Calculated properties

* amorphous indium gallium zinc oxide with an atomic ratio of In:Ga:Zn = 10:1:1, O atom (neighbours Zn at 2.12 Å (which has 4 O), In at 2.15 Å (5 O), In at 2.15 Å (6 O), In at 2.18 Å (5 O)), non-defective cell, melt-quench realization 7: r²SCAN (remark: not checked against measurements; a learned potential made the glass) initial-state O 1s core-level shift (CLS) from the mean O binding energy in the defect-free film 0.43 eV
* Me-amd adsorbed on Co/Si-terminated CoSi2(110), Me-amd: N,N'-dimethylacetamidinate: RPBE//rev-vdW-DF2 (remark: the same calculation in rev-vdW-DF2 missed its lab check) formation energy taking CH4(g), NH3(g) and H2(g) as reference states 4.65 eV